Computed values

DFT (r2SCAN) run on LiAl4O5(OH)3 (Cm, No. 8) finished: max. k_t² = 8.0 %, d33,max = 5.6 pC/N, e33,max = 1.50 C/m², max. clamped-film piezoelectric constant e31,f = 0.34 C/m², maximum longitudinal piezoelectric voltage coefficient = 52.5 mV m/N, maximum piezoelectric energy-harvesting FOM (e31,f)²/(ε_0ε_r) = 1.3 GPa